DFT results

[PBEsol] LaCN2F, (110) slab, about 13 Å thick (on the ordered crystal's own axes): unit-cell edge length a = 6.413 Å, lattice parameter b = 6.663 Å, mean nearest-neighbour distance = 1.684 Å, vertical distance between the top and bottom atoms = 11.90 Å
[vdW-DF3-opt2] Ge2SnF8 (space group C2/m, no. 12), atomically thin sheet, 3 layers: conduction band minimum below the vacuum level = 3.90 eV
[HSE06+D3(BJ)] TaMo2S6 (space group Cm, no. 8) (remark: doubtful: it includes the strain energy of another functional's geometry): ΔH_f = -1.13 eV/atom
[r2SCAN] ZrHfO4 (space group I41/a, no. 88): C44 = 24.51 GPa, Poisson's ratio ν_H in the Hill approximation = 0.344
[PBEsol] Fe2Pt3Ni3 (space group Pmmm), neutral B interstitial, 32-atom cell, from the pure elements: E_form = 0.50 eV
[Stillinger-Weber (force field)] CdHg2ZnS4 (space group P3m1, no. 156): lowest zone-centre optic mode frequency (negative when imaginary) = 43.99 cm^-1
[vdW-DF3-opt2] Ta4TiPt3 (space group Cmmm, no. 65) (remark: doubtful: it includes the strain energy of another functional's geometry): ΔE_mix vs. Cmmm Ta5Pt3 and Cmmm Ti5Pt3 = -1.411 meV per atom
[r2SCAN+D3(BJ)] Hf2ZrTaS8 (space group P2/m, no. 10), neutral Zr-on-Hf antisite (site 1 of 2), 24-atom cell, from the pure elements: E_form = 0.06 eV